According to r²SCAN+rVV10//rev-vdW-DF2, H2 adsorbed on Ru(0001) precovered with 1.9 dmbd per nm² (1.59 nm² cell, dmbd: 2,3-dimethylbutadiene) (remark: the same calculation in rev-vdW-DF2 missed its lab check on clean surfaces; an adsorbed state may be short-lived) has an adsorption energy (negative if bound) of -0.63 eV. According to HSE06-D3//r²SCAN+rVV10, ZnCl₂/α-cristobalite SiO₂(101), single-silanol density 4.9 nm⁻² (coverage 0.61 per nm², intact) (remark: the same calculation in r2SCAN+rVV10 missed its lab check) has an adsorption energy (negative if bound) of -1.36 eV. At the optB88-vdW//rev-vdW-DF2 level, AlF on the Al/Ni-terminated (110) surface of NiAl (remark: the same calculation in rev-vdW-DF2 missed its lab check) shows an adsorption energy (negative if bound) of -2.09 eV and a formation energy (against Al(s), HF(g) and H2(g)) of -2.24 eV. At the rev-vdW-DF2 level, SiH4 adsorbed on Mo(110) precovered with 10.7 Si per nm² (1.12 nm² cell) (remark: this method missed its lab check on clean surfaces) shows an adsorption energy (negative if bound) of -0.25 eV. According to RPBE-D3//r²SCAN+rVV10, MgCp2 adsorbed on bare monoclinic ZrO2(-111) (coverage 0.75 per nm², intact) (remark: not checked against measurements; partly dissociated, with a bond stretched by over 18%) has an adsorption energy (negative if bound) of -1.80 eV. At the optB88-vdW//rev-vdW-DF2 level, AlH2(MeCp) adsorbed on Al/Sc-terminated Al3Sc(111) (remark: the same calculation in rev-vdW-DF2 missed its lab check; some starts fell apart, so it may be short-lived) shows an adsorption energy (negative if bound) of -1.81 eV and a formation energy (against Al(s), CH4(g) and H2(g)) of 5.12 eV. At the rev-vdW-DF2//r²SCAN+rVV10 level, EtNH2 adsorbed on β-Si3N4(0001) with 6.0 NH2 and 6.0 NH per nm² (coverage 0.67 per nm², intact) (remark: not checked against measurements) shows an adsorption energy (negative if bound) of -0.34 eV. According to r²SCAN+rVV10, Ru(EtCp)2 adsorbed on bare α-MoO3(010) (coverage 0.77 per nm², intact) (remark: not checked against measurements; the gap nearly closes, so it's sensitive to the cell and method) has an adsorption energy (negative if bound) of -1.11 eV. At the RPBE//rev-vdW-DF2 level, SiO adsorbed on the (110) facet of Al₃Ta with Al as the terminating layer (remark: the same calculation in rev-vdW-DF2 missed its lab check) shows an adsorption energy (negative if bound) of -1.66 eV and a formation energy (against H2O(g), SiH4(g) and H2(g)) of -0.31 eV. According to HSE06-D3//r²SCAN+rVV10, PH₃ on Si(111) terminated by one Cl atom per surface Si atom (coverage 0.87 per nm², intact) (remark: not checked against measurements) has an adsorption energy (negative if bound) of -0.18 eV. According to ωB97M-V//r²SCAN+rVV10, AlMe2Cl adsorbed on GaN(0001), with NH2 on three in four of the top Ga atoms and NH3 on the rest (coverage 0.95 per nm², intact) (remark: not checked against measurements; the slab has an unscreened polarization field; counts from the monomer, though the vapour can be largely dimers) has an adsorption energy (negative if bound) of -1.38 eV. According to RPBE//rev-vdW-DF2, CO adsorbed on Si-terminated CoSi2(111) precovered with 3.6 CO per nm² (1.12 nm² cell) (remark: the same calculation in rev-vdW-DF2 missed its lab check on clean surfaces) has an adsorption energy (negative if bound) of -0.54 eV and a change in adsorption energy from the clean surface (positive if weaker) of 0.63 eV. At the rev-vdW-DF2 level, O2 adsorbed on N/Ti-terminated TiN(100) (remark: this method missed its lab check) shows an adsorption energy (negative if bound) of -3.03 eV and a formation energy (against H2O(g) and H2(g)) of 1.82 eV. At the RPBE-D3//r²SCAN+rVV10 level, WCl₅/anatase-TiO₂(101), clean surface (coverage 0.86 per nm², intact) (remark: not checked against measurements) shows an adsorption energy (negative if bound) of -1.64 eV. At the optB88-vdW//rev-vdW-DF2 level, CH₃CHCH₂ on Mo/N-terminated β-Mo₂N(001) (remark: the same calculation in rev-vdW-DF2 missed its lab check) shows an adsorption energy (negative if bound) of -1.40 eV and a formation energy (against CH4(g) and H2(g)) of 1.40 eV. At the RPBE-D3//r²SCAN+rVV10 level, H₂O on the bare p(2×2)-reconstructed Ge(100) surface with buckled dimers (coverage 0.78 per nm², intact) (remark: the same calculation in r2SCAN+rVV10 missed its lab check) shows an adsorption energy (negative if bound) of -0.36 eV. According to RPA+rSE@PBEsol//r²SCAN+rVV10, Hf(NMe2)4 adsorbed on bare monoclinic HfO2(-111) (coverage 0.76 per nm², intact) (remark: not checked against measurements) has an adsorption energy (negative if bound) of -4.06 eV. According to RPBE-D3//r²SCAN+rVV10, benzotriazole adsorbed on amorphous Al2O3 with 7.2 OH per nm² (coverage 0.90 per nm², intact) (remark: not checked against measurements; one small patch, and a learned potential made the glass; the surface is metastable, as it has a lower form) has an adsorption energy (negative if bound) of -1.32 eV. At the r²SCAN+rVV10//rev-vdW-DF2 level, SiBr2Cl2 adsorbed on Mo/Si-terminated tetragonal MoSi2(110) (remark: the same calculation in rev-vdW-DF2 missed its lab check) shows an adsorption energy (negative if bound) of -2.10 eV and a formation energy (against HCl(g), SiH4(g), HBr(g) and H2(g)) of -5.32 eV. According to r²SCAN+rVV10//rev-vdW-DF2, C₂H₆ on the Al/Ir-terminated (110) surface of IrAl (remark: the same calculation in rev-vdW-DF2 missed its lab check) has an adsorption energy (negative if bound) of -0.26 eV and a formation energy (against CH4(g) and H2(g)) of 0.54 eV. According to rev-vdW-DF2, Ir(MeCp)(chd) adsorbed on Ir(111) precovered with 1.2 (MeCp) per nm² (1.61 nm² cell, chd: 1,3-cyclohexadiene) (remark: this method missed its lab check on clean surfaces) has an adsorption energy (negative if bound) of -0.88 eV. At the vdW-DF2 level, SiH2(NEt2)2 adsorbed on bare Cu(111) (coverage 0.67 per nm², intact) (remark: the same calculation in r2SCAN+rVV10 missed its lab check) shows an adsorption energy (negative if bound) of -0.66 eV. According to r²SCAN+rVV10, atomic hydrogen adsorbate on unpassivated TiC(100) (coverage 0.82 per nm²) (remark: this method missed its lab check) has an adsorption energy (negative if bound) of -2.85 eV and an adsorption energy (against half a free H2 molecule) of -0.52 eV. According to optB88-vdW//rev-vdW-DF2, SiCl3F adsorbed on Si-terminated IrSi(011) (axes b < a < c) (remark: the same calculation in rev-vdW-DF2 missed its lab check) has an adsorption energy (negative if bound) of -0.53 eV and a formation energy (against HF(g), SiH4(g), HCl(g) and H2(g)) of -4.29 eV. According to RPBE-D3//r²SCAN+rVV10, CoCp(CO)2 adsorbed on Si0.5Ge0.5(100)-(2×1), with one H on each dimer atom (coverage 0.82 per nm², intact) (remark: not checked against measurements; one random arrangement of the alloy) has an adsorption energy (negative if bound) of -0.39 eV. At the HSE06-D3//r²SCAN+rVV10 level, SiHMe3 adsorbed on a free monolayer of MoS2, with one top S in 16 missing (coverage 0.72 per nm², intact) (remark: not checked against measurements) shows an adsorption energy (negative if bound) of -0.62 eV. At the RPA@PBEsol//r²SCAN+rVV10 level, SiH₄-adsorbed hydroxylated wurtzite ZnO(0001) slab with 5.6 bridging OH/nm² (coverage 0.92 per nm², intact) (remark: not checked against measurements; the slab has an unscreened polarization field; at best metastable, as a reacted form is lower in r2SCAN+rVV10; a bond of the surface opens) shows an adsorption energy (negative if bound) of -0.36 eV. According to RPBE//rev-vdW-DF2, SiBr₄ adsorbed on the (131) surface of C54-phase TiSi₂ with mixed Si/Ti termination (lattice parameters a < b < c) (remark: the same calculation in rev-vdW-DF2 missed its lab check; a pose with a barely broken bond is lower; some starts fell apart, so it may be short-lived) has an adsorption energy (negative if bound) of 0.16 eV and a formation energy (against HBr(g), SiH4(g) and H2(g)) of -2.47 eV.